Simulation summary

Calculations on sulvanite-type VCu₃Se₄ with r²SCAN+rVV10 yield an E_form of -0.55 eV/atom.
Calculations on Sn₈Mg₈Sb₁₅O [#5] with HSEsol yield a calculated energy band gap of 0.00 eV.
Calculations on Pd replacing Cu in GaCuTeSe [#24] with the study of a defect (r²SCAN+rVV10, against HSE06's band edges) yield an E_form (mid-gap Fermi level, growth conditions favoring the defect) of 1.19 eV.
Calculations on half-Heusler AgMgSb with DFT (r2SCAN) yield a magnetization M of 0.00 μB per atom.